DFT results

Within r²SCAN+rVV10, the FeNi3(0001) surface (P63/mmc, hexagonal) (8.0 Å thick film) is found to have a N(E) within ~0.2 eV of EF of 0.655 states/eV per atom, a near-EF spin polarization of -56.76 % and a maximum site-projected spin moment of 3.244 Bohr magnetons.

the NbAlCN(11-20) surface (P3m1, trigonal) (9.7 Å thick film) was studied in PET-MAD-S 1.6 (machine-learned potential), where its surface formation energy equals 1.84 J/m².

Within r2SCAN, the CuAu3(11-20) surface (R-3m, rhombohedral) (8.5 Å thick film) is found to have a work function of 4.90 eV.

the Ga3NiSc3Ge2(10-10) surface (P-62m, hexagonal) (22.9 Å thick film) was studied in LDA, where its calculated band gap equals 0.00 eV.

Co2Fe2Mn3 (R3m, rhombohedral) was studied in MEAM (force field), where its mean atomic volume equals 11.7 Å3/atom.

Within PBEsol, the (11-20) surface of Nb4NiInC2 (P-6m2) (6.2 Å film) is found to have a surface formation energy of 2.50 J/m².

W3PN2 (P-62c) was studied in vdW-DF2 (remark: doubtful: it includes the strain energy of another functional's geometry), where its energy relative to the composition-weighted average of WN and WP in their P-6m2 forms equals 208.4 meV per atom.

The Sn_Ta defect (11-fold site) in alpha-pentatantalum trisilicide (I4/mcm, tetragonal) (Sn doping level: 10%) was studied in r2SCAN, where its a-axis length equals 6.562 Å, its unit-cell parameter c equals 11.99 Å, its mean distance between the dopant and its 11 nearest neighbours equals 2.926 Å and its relative change in volume per atom equals 2.139 %.